Q: What does DFT-HSE06 give for an Al dangling bond (backed by three N) with added OH near the interface of Si3N4 on the polar faces of Al0.25Ga0.75N (0.7 Å from interface 1 on the Al0.25Ga0.75N side, metal-face Al0.25Ga0.75N(0001) in contact with Si3N4) (remark: one site in one model; shallow levels aren't counted; a lower structure may be missing; its depth differs with its charge)?
A: The charge state stable throughout the band gap of Al0.25Ga0.75N is 0.00 e.

Task: estimate the DFT-HSE06 result for a Ga dangling bond (backed by three N) with added Cl near the interface of SiO2 on the polar faces of Al0.25Ga0.75N (0.5 Å into the Al0.25Ga0.75N from interface 1, the metal face, (0001), of Al0.25Ga0.75N against SiO2) (remark: one site in one model; shallow levels aren't counted; a lower structure may be missing; the passivant also bonds to other atoms).
Answer: charge state stable throughout the band gap of Al0.25Ga0.75N 0.00 e

Q: What does DFT-r2SCAN give for O at the N site near the Al0.25Ga0.75N(0001) interface with Al2O3 on top (at a depth of 3.6 Å in Al0.25Ga0.75N, measured from interface 1 between its Ga face (0001) and Al2O3) (remark: one site in one model; shallow levels aren't counted)?
A: The charge state stable throughout the band gap of Al0.25Ga0.75N is 1 e.